melt-quenched amorphous InGaZnO$_{4}$ (quench rate 3 K/ps), In atom (neighbours O at 2.14, 2.18, 2.19, 2.23, 2.24 and 2.35 Å; nearest metal Ga at 2.96 Å; 4.55 Å from the defect) at interstitial H (charge 0; as H on metal; nearest metals Zn at 1.8 Å, Zn at 1.9 Å, In at 2.5 Å, Ga at 2.8 Å and Zn at 3.4 Å) / r2SCAN meta-GGA (remark: a learned potential made the glass; the structure isn't a minimum in HSE06; this form is never the stable one in HSE06) / integrated s spin density within the atom's PAW sphere -0.001 electrons / p-projected spin density integrated over the atomic PAW sphere 0.000 electrons / n$_{d}$↑ − n$_{d}$↓ in the atom's PAW sphere 0.001 electrons